- NaAlSnTe₂Se₂ (space group C2): PET-OMat-S (machine-learned potential) polycrystalline shear modulus in the Voigt-Reuss-Hill approximation 8.18 GPa, VRH Young's modulus 20.63 GPa, maximum phonon frequency at Γ (simulation cell) 357.4 cm^-1, mixing energy relative to NaAlSnSe₄ and NaAlSnTe₄ in the I4̄ structure -0.474 meV atom⁻¹, polycrystalline Poisson's ratio ν (Hill average) 0.260, longitudinal acoustic velocity (polycrystalline average) 2.513 km s⁻¹
- Al₆BP₇ (space group R3m): PET-OMat-S (machine-learned potential) polycrystalline shear modulus in the Voigt-Reuss-Hill approximation 47.87 GPa, VRH Young's modulus 121.3 GPa, C11 151.0 GPa, C12 54.93 GPa, C13 46.46 GPa, C33 187.5 GPa
- Sc5Co4Pt (space group P4/mmm): PET-OMat-S (machine-learned potential) polycrystalline shear modulus in the Voigt-Reuss-Hill approximation 46.15 GPa, VRH Young's modulus 122.3 GPa, C11 163.9 GPa, C12 82.40 GPa, C13 96.49 GPa, C33 169.0 GPa
- hexagonal close-packed lithium metal: PET-OMAD-S (machine-learned potential) polycrystalline shear modulus in the Voigt-Reuss-Hill approximation 4.49 GPa, VRH Young's modulus 12.07 GPa, C11 18.71 GPa, C12 13.21 GPa, C13 6.33 GPa, C33 26.61 GPa [measured: Li (bcc, Im-3m): Young's modulus 11.7 GPa; Li (phase not stated): shear modulus 4.2 GPa (83 K, low reliability)]
- TiRuPtAl (space group P4mm): PET-OMAD-S (machine-learned potential) polycrystalline shear modulus in the Voigt-Reuss-Hill approximation 88.84 GPa, VRH Young's modulus 232.5 GPa, C11 285.2 GPa, C12 173.8 GPa, C13 138.3 GPa, C33 353.1 GPa
- LaInF₄ (space group C2/c): PBEsol polycrystalline shear modulus in the Voigt-Reuss-Hill approximation 9.73 GPa, VRH Young's modulus 21.39 GPa, polycrystalline Poisson's ratio ν (Hill average) 0.100, longitudinal acoustic velocity (polycrystalline average) 2.240 km s⁻¹, vt (polycrystal) 1.494 km s⁻¹
- Ag2ZnGeS4 (space group I-42m): MACE-MPA-0 (machine-learned potential) polycrystalline shear modulus in the Voigt-Reuss-Hill approximation 18.37 GPa, VRH Young's modulus 49.72 GPa, C11 66.00 GPa, C12 48.30 GPa, C13 50.43 GPa, C33 84.32 GPa
- CsRbSr₂P₂ (space group P4mm): PET-MAD-S 1.6 (machine-learned potential) polycrystalline shear modulus in the Voigt-Reuss-Hill approximation 9.09 GPa, VRH Young's modulus 23.74 GPa, C11 42.00 GPa, C12 5.30 GPa, C13 13.52 GPa, C33 34.67 GPa